DFT results

With PBEsol+DMFT, we obtain for V3Ru (Immm) a maximum long-time d-shell magnetic moment in the paramagnetic phase of 0.167 Bohr magnetons, a largest instantaneous d-shell magnetic moment of 1.867 Bohr magnetons and a m*/m_band of 1.249. With PBEsol+DMFT, we obtain for Fe4Ni5 intermetallic (I4/mmm, #139) a maximum long-time d-shell magnetic moment in the paramagnetic phase of 2.288 Bohr magnetons and a largest instantaneous d-shell magnetic moment of 2.617 Bohr magnetons. Calculations on lanthanum nickel phosphide (LaNiP) (I41md, #109) (on the lattice of LaNiAs) with PBEsol+DMFT yield a maximum long-time d-shell magnetic moment in the paramagnetic phase of 0.065 Bohr magnetons, a largest instantaneous d-shell magnetic moment of 0.999 Bohr magnetons and a m*/m_band of 1.195. With PBEsol+DMFT, we obtain for Fe2RuCd3 intermetallic (P4/mmm, #123) a maximum long-time d-shell magnetic moment in the paramagnetic phase of 2.465 Bohr magnetons and a largest instantaneous d-shell magnetic moment of 2.635 Bohr magnetons. Calculations on ordered Ta0.5Nb0.5W2 (Cmm2, #35) with PBEsol+DMFT yield a maximum long-time d-shell magnetic moment in the paramagnetic phase of 0.104 Bohr magnetons, a largest instantaneous d-shell magnetic moment of 1.719 Bohr magnetons and a m*/m_band of 1.022. Calculations on manganese silicide (Mn5Si) (Cmmm, #65) with PBEsol+DMFT yield a maximum long-time d-shell magnetic moment in the paramagnetic phase of 2.387 Bohr magnetons and a largest instantaneous d-shell magnetic moment of 2.837 Bohr magnetons. Calculations on RuSn2 intermetallic (I4/mcm, #140) with PBEsol+DMFT yield a maximum long-time d-shell magnetic moment in the paramagnetic phase of 0.120 Bohr magnetons, a largest instantaneous d-shell magnetic moment of 1.456 Bohr magnetons and a m*/m_band of 1.135. Calculations on Pd5Tl intermetallic (Cmmm, #65) with PBEsol+DMFT yield a maximum long-time d-shell magnetic moment in the paramagnetic phase of 0.063 Bohr magnetons, a largest instantaneous d-shell magnetic moment of 0.693 Bohr magnetons and a m*/m_band of 1.119. Calculations on Y2Ru2GeSi (P4mm) (at 4 GPa) with PBEsol+DMFT yield a maximum long-time d-shell magnetic moment in the paramagnetic phase of 0.085 Bohr magnetons, a largest instantaneous d-shell magnetic moment of 1.437 Bohr magnetons and a m*/m_band of 1.051. With PBEsol+DMFT, we obtain for W2V2CN3 (Pm, #6) a maximum long-time d-shell magnetic moment in the paramagnetic phase of 0.332 Bohr magnetons, a largest instantaneous d-shell magnetic moment of 1.769 Bohr magnetons and a m*/m_band of 1.276. With PBEsol+DMFT, we obtain for niobium phosphide (NbP2) (C2/m, #12) a maximum long-time d-shell magnetic moment in the paramagnetic phase of 0.033 Bohr magnetons, a largest instantaneous d-shell magnetic moment of 1.695 Bohr magnetons and a m*/m_band of 1.044. Calculations on TiRh4Zn2Al intermetallic (P4/mmm, #123) with PBEsol+DMFT yield a maximum long-time d-shell magnetic moment in the paramagnetic phase of 0.052 Bohr magnetons, a largest instantaneous d-shell magnetic moment of 1.528 Bohr magnetons and a m*/m_band of 1.109. Calculations on ordered IrCo2Al0.5Ga2.5 (I4/mmm, #139) with PBEsol+DMFT yield a maximum long-time d-shell magnetic moment in the paramagnetic phase of 0.261 Bohr magnetons, a largest instantaneous d-shell magnetic moment of 1.363 Bohr magnetons and a m*/m_band of 1.517. With PBEsol+DMFT, we obtain for CuAgO2 (Pmna) a maximum long-time d-shell magnetic moment in the paramagnetic phase of 0.354 Bohr magnetons, a largest instantaneous d-shell magnetic moment of 0.842 Bohr magnetons and a m*/m_band of 1.688. Calculations on YRh2AlGa intermetallic (Fmm2, #42) with PBEsol+DMFT yield a maximum long-time d-shell magnetic moment in the paramagnetic phase of 0.039 Bohr magnetons, a largest instantaneous d-shell magnetic moment of 1.157 Bohr magnetons and a m*/m_band of 1.032. With PBEsol+DMFT, we obtain for MoMgZn2 (P4/mmm) a maximum long-time d-shell magnetic moment in the paramagnetic phase of 0.136 Bohr magnetons, a largest instantaneous d-shell magnetic moment of 1.744 Bohr magnetons and a m*/m_band of 1.094. Calculations on titanium carbide (Ti4C) (Pm-3m, #221) with PBEsol+DMFT yield a maximum long-time d-shell magnetic moment in the paramagnetic phase of 0.664 Bohr magnetons, a largest instantaneous d-shell magnetic moment of 1.769 Bohr magnetons and a m*/m_band of 1.421. With PBEsol+DMFT, we obtain for Ta2PtPd intermetallic (Cmmm, #65) a maximum long-time d-shell magnetic moment in the paramagnetic phase of 0.017 Bohr magnetons, a largest instantaneous d-shell magnetic moment of 0.827 Bohr magnetons and a m*/m_band of 1.008. Calculations on vanadium indium nitride (V2In2N) (R-3m, #166) with PBEsol+DMFT yield a maximum long-time d-shell magnetic moment in the paramagnetic phase of 0.238 Bohr magnetons, a largest instantaneous d-shell magnetic moment of 1.822 Bohr magnetons and a m*/m_band of 1.273. Calculations on chromium silver selenide (CrAgSe4) (P2/m, #10) with PBEsol+DMFT yield a maximum long-time d-shell magnetic moment in the paramagnetic phase of 3.190 Bohr magnetons and a largest instantaneous d-shell magnetic moment of 3.421 Bohr magnetons. With PBEsol+DMFT, we obtain for Co2Ni3Cu intermetallic (P4/mmm, #123) a maximum long-time d-shell magnetic moment in the paramagnetic phase of 1.116 Bohr magnetons, a largest instantaneous d-shell magnetic moment of 1.694 Bohr magnetons and a m*/m_band of 2.579. Calculations on V (Im-3m, #229) with PBEsol+DMFT yield a maximum long-time d-shell magnetic moment in the paramagnetic phase of 0.314 Bohr magnetons, a largest instantaneous d-shell magnetic moment of 1.914 Bohr magnetons and a m*/m_band of 1.331. Calculations on HfTaCoNi intermetallic (Amm2, #38) with PBEsol+DMFT yield a maximum long-time d-shell magnetic moment in the paramagnetic phase of 0.113 Bohr magnetons, a largest instantaneous d-shell magnetic moment of 1.440 Bohr magnetons and a m*/m_band of 1.143. With PBEsol+DMFT, we obtain for barium ruthenium aluminum oxide (Ba2RuAlO6) (Fm-3m, #225) (+4.5% shear strain between [110] and [001]) (remark: not the ground state) a maximum long-time d-shell magnetic moment in the paramagnetic phase of 2.297 Bohr magnetons and a largest instantaneous d-shell magnetic moment of 2.625 Bohr magnetons.